rev-vdW-DF2//r2SCAN+rVV10 predicts that the reaction H* → H(g) (desorption of a radical) at a surface Al atom on AlSb (110) surface, otherwise clean (nothing adsorbed on one neighboring Sb, simulation cell of 1.61 nm²) (remark: not checked against measurements) has a desorption energy (E_des) of 1.97 eV.

r2SCAN meta-GGA predicts that H at an interstitial site in amorphous In-Hf-Zn oxide (In:Hf:Zn = 3:1:2 at. ratio) (145-atom cell, configuration 5) (remark: a learned potential made the glass; the activation energy is too high, to judge by measurements on In-Ga-Zn oxides) has a percolation threshold energy for long-range hopping above the most stable site, charge state +1 of 1.30 eV.

r2SCAN meta-GGA predicts that a Zn atom (bonded to 4 O; 2.44 Å from the defect) at interstitial H (charge +1; as a hydroxyl; nearest metals Zn at 2.3 Å, Zn at 2.4 Å, Zn at 2.8 Å, Zn at 2.8 Å and Zn at 2.8 Å) in non-crystalline In-Zn oxide of metal composition In:Zn = 1:5 (remark: such values missed their lab check; a learned potential made the glass) has an electric quadrupole interaction constant C_Q(⁶⁷Zn) of -25.5 MHz and a η_Q of 0.77.

ωB97M-V//ωB97X-D3(BJ) predicts that the gas-phase dissociative electron attachment e⁻ + Y(NH2)(NEtMe)2 → Y(NEtMe)2⁻ + NH2 (remark: not checked against measurements) has a 0 K thermochemical threshold energy of 3.52 eV.

r2SCAN meta-GGA gives As on B's site in cubic BAs (space group F-43m) (net spin 0 μB at charge +2 and 1 μB at charge +1) (remark: such barriers missed their lab check, and real ones can be far lower) a nonradiative electron capture barrier in the Marcus approximation, charge state +2 before capture of 2.49 eV, a classical hole trapping barrier from configuration-coordinate potential energy curves, defect charge +1 before capture of 0.54 eV and a hole capture barrier from Marcus theory (initial charge state +1) of 0.56 eV.

CCSD(T)//ωB97X-D3(BJ) predicts that the gas-phase protolysis Al(C2H5)2(CH3O) + CH3OH → Al(C2H5)(CH3O)2 + C2H6 has an enthalpy change from reactants to products at 298 K of -149.0 kJ/mol.

r2SCAN meta-GGA predicts that a freestanding (110) thin film (t = 1.69 nm) of Al₂Sc (space group Fd3̄m) (conduction along [11̄0] at 300 K, decomposed by atomic-sphere projection, 13 layers of atoms, each face ending in aluminum) has a relative contribution of atomic layer 7 from the top (aluminum) to the ballistic conductance of 1.0 %.

rev-vdW-DF2 predicts that an ordered monolayer of the sulfonic acid C4H10O3S (R-SO3H → RSO3* + H*, R = butyl, H* on a surface anion) on pristine (0001) surface of hexagonal La₂O₃ (packing density 3.74 molecules/nm², 2 per supercell) (remark: this kind of calculation missed its lab check; such changes were mostly too negative; includes a rearrangement of the surface) has a ΔΦ (vacuum level shift, no band bending) of -0.74 eV.